DFT results

[r²SCAN+rVV10] SiHMe(OEt)2 adsorbed on bare Cu(111), coverage 0.67 per nm², intact: shortest bond from adsorbate O to surface Cu = 2.20 Å, shortest bond from adsorbate H to surface Cu = 1.76 Å, largest change in Si-H bond length on adsorption = 0.040 Å, largest change in C-O bond length on adsorption = 0.027 Å, largest change in Si-O bond length on adsorption = 0.021 Å